Q: What does r²SCAN give for Cu3 Mo1 Ti4 (P4/mmm)?
A: The formation energy is -0.10 eV/atom.

Q: What does r²SCAN+rVV10 give for AcCd3P3 (P63/mmc)?
A: The formation energy is -0.64 eV/atom.

Task: estimate the r²SCAN result for Au4 Cu1 Ta1 (P4/mmm).
Answer: formation energy -0.07 eV/atom

Q: What does r²SCAN give for Ge4 Ir3 Rh1 Sr2 (P4̄m2)?
A: The formation energy is -0.69 eV/atom.

Task: estimate the r²SCAN result for Cs2 F8 Mg3 (C2/m).
Answer: formation energy -3.53 eV/atom

Q: What does r²SCAN+rVV10 give for K1 Se4 Tl2 V1 (I4̄2m)?
A: The formation energy is -0.83 eV/atom.

Q: What does r²SCAN give for K2PbCuF8 (P-1)?
A: The formation energy is -2.37 eV/atom.

Q: What does r²SCAN give for Ti4Ru5Si (P4/mmm)?
A: The formation energy is -0.82 eV/atom.

Q: What does r²SCAN give for B1 Fe1 V1 (Cmcm)?
A: The formation energy is -0.56 eV/atom.

Q: What does r²SCAN+rVV10 give for Cl2 Mg1 N2 (C2/m)?
A: The formation energy is -1.35 eV/atom.

Task: estimate the r²SCAN result for Au1 Nb2 Zr2 (I4/mmm).
Answer: formation energy -0.27 eV/atom

Task: estimate the r²SCAN+U result for Rb3Cu2PdF9 (C2).
Answer: formation energy -2.31 eV/atom